Simulation summary

Within DFT (r2SCAN), a two-dimensional (2D) nanosheet of ScSnSbSe4 (remark: doubtful) is found to have an ionization potential of 5.03 eV.

Within DFT (PBEsol), a two-dimensional (2D) nanosheet of arsenic(III) chloride (AsCl3) is found to have an ionization potential of 7.22 eV.

Within DFT (PBE), a two-dimensional (2D) nanosheet of platinum disulfide (PtS2) (+2.4% biaxial strain in its plane) is found to have an ionization potential of 6.30 eV.

A two-dimensional (2D) nanosheet of antimony sulfide (Sb2S3) was studied in DFT (LDA), where its ionization potential equals 5.50 eV.

Within DFT (PBEsol), a two-dimensional (2D) nanosheet of SnSSe is found to have an ionization potential of 6.13 eV.

Within WC, a two-dimensional (2D) nanosheet of Ga6TeS2Se3 is found to have an ionization potential of 5.83 eV.

A two-dimensional (2D) nanosheet of In6TeSSe4 was studied in HSE06@PBE (remark: doubtful), where its ionization potential equals 6.26 eV.

Within DFT (PBE), a sheet of Ge2S3Se (remark: doubtful) is found to have an ionization potential of 6.05 eV.

Within HSE06@PBE, a two-dimensional (2D) nanosheet of ZrPtS4 (-2% uniaxial strain in its plane, at right angles to a shortest lattice vector) is found to have an ionization potential of 6.23 eV.

A sheet of HfPtS2Se2 (+1.6% biaxial strain in its plane) was studied in DFT (r2SCAN) (remark: doubtful), where its ionization potential equals 6.17 eV.

Within LAK, a two-dimensional (2D) nanosheet of B2PN (+0.8% uniaxial strain along a shortest lattice vector) is found to have an ionization potential of 5.23 eV.

Within hybrid DFT (HSE06), a two-dimensional (2D) nanosheet of molybdenum disulphide (MoS2) is found to have an ionization potential of 6.30 eV.